Q: What does DFT (r2SCAN) give for monoclinic Au4Ti5 (C2/m, No. 12)?
A: The atomic volume is 17.0 Å^3/atom.

Q: What does HSE06+TS give for hexagonal molybdenum ditelluride (scheme: MBD-FI, parts: layers)?
A: The HSE06+TS exfoliation energy is 31.6 meV/Å^2.

Q: What does DFT-PBEsol give for tetragonal AlThLa2C (P4/mmm, No. 123)?
A: The bulk modulus K is 69 GPa.

Task: estimate the DFT (r2SCAN) result for the (103) surface plane of triclinic Ta2Sn3Zn2O13 (P-1, No. 2).
Answer: VBM depth below vacuum 7.32 eV

Task: estimate the G0W0@r2SCAN (with r2SCAN's spin-orbit coupling added) result for cubic CdTe2 (Pa-3, No. 205).
Answer: calculated minimum direct band gap (G0W0+SOC) 1.31 eV and smallest vertical gap minus band gap by single-shot GW including spin-orbit effects 0.26 eV

Task: estimate the DFT (r2SCAN) result for hexagonal Au2LaCsSb2 (P63/mmc, No. 194).
Answer: atomic volume 32.1 Å^3/atom

Q: What does DFT (r2SCAN) give for orthorhombic Cd2Zn4N3H6F9 (Pmn21, No. 31)?
A: The hole self-trapping energy is 1.10 eV and the hole polaron level above the VBM is 2.52 eV.

Task: estimate the DFT (r2SCAN) result for monoclinic MgCaLiSiN3 (C2/m, No. 12).
Answer: atomic volume 11.5 Å^3/atom